Relaxed structures from a DFT study of the aqueous oxidation of the Si-Si bond of SiHF2-SiH3 (a cluster model of silicon) by H2O2 with F⁻; 3 further explicit waters, its parts already together, multistep oxidation

They can include metastable forms and fragments. Learned potentials proposed many of the starting structures.

The reactants' complex (3 F, 12 H, 5 O and 2 Si atoms, charge -1, singlet), relaxed in B3LYP-D4 in a continuum of water:
22
pbc="F F F"
F 2.632 0.932 0.536
Si 1.18 0.612 1.225
F 1.278 1.546 2.564
Si 1.196 -1.622 1.899
O 1.096 -0.893 -1.169
O -0.059 -1.672 -1.543
F -2.004 -0.549 -0.348
O -1.847 1.61 -1.766
O 0.693 1.274 -2.68
O -1.403 0.145 2.072
H 0.205 1.265 0.35
H 2.508 -2.235 1.558
H 0.117 -2.412 1.266
H 1.03 -1.681 3.376
H 1.031 -0.106 -1.783
H -0.818 -1.236 -1.034
H -1.946 0.801 -1.185
H -1.89 2.365 -1.159
H 0.642 1.101 -3.632
H -0.242 1.454 -2.396
H -1.697 -0.157 1.166
H -1.704 -0.544 2.683

The products' complex (3 F, 12 H, 5 O and 2 Si atoms, charge -1, singlet), relaxed in B3LYP-D4 in a continuum of water:
22
pbc="F F F"
F 1.799 1.196 1.254
Si 1.828 -0.016 0.004
F 1.161 -1.078 1.065
Si 0.307 2.451 -0.963
O -2.383 -0.276 1.323
O 0.744 0.852 -0.923
F 1.879 -1.277 -1.178
O -0.543 1.196 2.842
O -0.087 -3.171 -1.386
O -1.575 -0.807 -1.255
H 3.287 0.147 -0.106
H -0.416 2.655 -2.24
H 1.506 3.322 -0.929
H -0.592 2.793 0.162
H -2.532 -1.13 1.756
H -0.786 -0.23 -1.288
H -1.163 0.675 2.284
H 0.288 1.215 2.332
H 0.698 -2.595 -1.276
H -0.12 -3.704 -0.577
H -1.194 -1.713 -1.3
H -2.102 -0.506 0.401

An intermediate (3 F, 12 H, 5 O and 2 Si atoms, charge -1, singlet), relaxed in B3LYP-D4 in a continuum of water:
22
pbc="F F F"
F 0.493 0.731 -2.452
Si 1.061 -0.633 -1.499
F -0.506 -1.183 -1.404
Si 1.899 0.765 0.2
O -1.625 1.385 1.575
O -2.652 1.754 0.63
F 1.586 -2.031 -0.555
O 0.585 -2.666 1.906
O -1.274 2.577 -1.537
O -1.687 -1.264 1.16
H 1.816 -1.139 -2.667
H 1.488 0.293 1.55
H 1.508 2.194 0.069
H 3.39 0.712 0.162
H -1.598 0.391 1.476
H -2.123 2.041 -0.166
H 0.428 -3.622 1.945
H 1.007 -2.514 1.032
H -0.734 3.348 -1.301
H -0.63 1.916 -1.875
H -1.501 -1.289 0.204
H -0.929 -1.765 1.546

An intermediate (3 F, 12 H, 5 O and 2 Si atoms, charge -1, singlet), relaxed in B3LYP-D4 in a continuum of water:
22
pbc="F F F"
F -1.396 -0.423 1.895
Si -1.463 1.092 1.181
F -3.08 1.292 1.773
Si -2.333 1.302 -1.008
O 1.224 0.717 1.379
O 0.143 0.869 0.402
F 2.897 -1.364 -1.52
O -0.428 -2.847 0.877
O 3.409 0.971 -0.211
O 0.563 -1.284 -1.105
H -0.947 2.138 2.096
H -1.359 1.197 -2.128
H -3.015 2.621 -1.146
H -3.377 0.26 -1.232
H 2.021 0.872 0.803
H 0.391 -0.435 -0.603
H -1.175 -3.417 0.638
H -0.833 -2.071 1.313
H 3.32 0.156 -0.753
H 3.34 1.702 -0.845
H 1.847 -1.361 -1.329
H 0.252 -1.986 -0.477

An intermediate (3 F, 12 H, 5 O and 2 Si atoms, charge -1, singlet), relaxed in B3LYP-D4 in a continuum of water:
22
pbc="F F F"
F -0.99 0.275 -3.416
Si -0.107 0.592 -2.005
F -1.432 0.489 -1.029
Si 1.236 -1.321 -2.28
O 0.988 0.971 -0.371
O 0.865 2.287 0.204
F 1.031 -0.529 1.477
O -0.675 -2.446 0.694
O -0.608 0.435 3.307
O -1.528 2.124 1.371
H 0.24 1.977 -2.368
H 2.128 -1.065 -3.445
H 0.374 -2.484 -2.617
H 2.089 -1.676 -1.119
H 1.016 0.277 0.483
H -0.038 2.267 0.648
H -0.144 -3.199 0.394
H -0.015 -1.776 0.987
H -1.209 -0.275 3.579
H 0.028 0.011 2.677
H -1.308 1.515 2.122
H -1.943 1.55 0.705
